Compound; Case; Theory; Remark; Minimum segregation energy over all sites, relative to a substitutional site in bulk Mo (negative if bound) [eV]
Ru at the Σ19 (116)[1-10] symmetric tilt grain boundary in bcc Mo; one solute atom per 0.61 nm²; r²SCAN; this method missed its lab check; -1.17